DFT results

When SrMgCoF6 [P-31c] is calculated with r2SCAN+U, the bulk modulus B0 is 75 GPa.
We ran r²SCAN on tetragonal Zr5Zn3 [No. 123] and found that its bulk modulus B0 is 106 GPa.
When monoclinic HfZrO [No. 14] is calculated with r²SCAN, the bulk modulus B0 is 177 GPa.
We ran r²SCAN on LiAl2PN4 [I-42m] and found that its bulk modulus B0 is 188 GPa.
We ran r2SCAN+rVV10 on monoclinic CrPSe3S [No. 12] and found that its bulk modulus B0 is 31 GPa.
When tetragonal Hf3NbFe4 [No. 123] is calculated with r²SCAN, the bulk modulus B0 is 163 GPa.
We ran r²SCAN on hexagonal NbPtZn [No. 194] and found that its bulk modulus B0 is 204 GPa.
We ran r²SCAN on hexagonal Zr3Ni2IrZn3 [No. 189] and found that its bulk modulus B0 is 150 GPa.